DFT (r2SCAN) run on Hf3Zr3TiN7 (space group I4mm), C_{N} (site 5 of 7), doped with 14.3% carbon finished: a = 3.209 Å, c-axis lattice parameter = 31.75 Å, average distance from the impurity site to the 6 nearest atoms = 2.275 Å, relative change in mean atomic volume = 1.107 %
TM run on Sr2OTe (space group Cmcm), Br substituting for Te, 1 in 8 (remark: doubtful) finished: net spin magnetization integrated over the cell = 0.010 μ_B, largest local spin magnetic moment μ_spin = 0.000 μ_B
BLYP run on V3Mn (space group Fm-3m) finished: calculated Eg = 0.00 eV
DFT (LDA) run on In4AlBP4As2 (space group P1) (remark: doubtful: it includes the strain energy of another functional's geometry) finished: heat of formation = -0.18 eV/atom
r2SCAN+D3(BJ) run on MgCdZn6O8 (space group P3m1), V_{Zn}× (site 2 of 2), 32 atoms per supercell finished: net spin magnetization integrated over the cell = 1.991 μ_B, largest local spin magnetic moment μ_spin = 0.457 μ_B
r2SCAN+D3(BJ) run on SrCuInSe3 (space group P21/m), V_{In}×, 24-atom cell, μi = μi(pure element) finished: defect formation enthalpy ΔHf = 3.51 eV
DFT (r2SCAN) run on LiTaO2 (space group P63/mmc) finished: calculated min. direct gap = 2.106 eV
DFT (PBEsol) run on TiAl3 (space group I4/mmm), Mg_{Ti} (site 1 of 2), doped with 25% magnesium finished: electronic density of states near the Fermi level (within about 0.4 eV) = 0.439 states/eV per atom
DFT (LDA) run on ZrSn3S4Se4 (space group Cm), In substituting for Sn (next to 2 S and 4 Se), 1 in 6 (remark: doubtful: it includes the strain energy of another functional's geometry) finished: substitution energy = 0.29 eV
DFT (LDA) run on CsInVCl6 (space group P312) (remark: not the ground state; doubtful) finished: hole conductivity effective mass (directional harmonic mean) = 7.722 m_0
DFT (PBEsol) run on Ni2AgTe3 (space group P-3m1), I_{Te}, on 1 of 18 sublattice sites finished: substitution energy = -0.03 eV
DFT (r2SCAN) run on ZrPtZn2 (space group F-43m), (110) facet, d_slab = 6.7 Å finished: electronic density of states near the Fermi level (within about 0.2 eV) = 0.712 states/eV per atom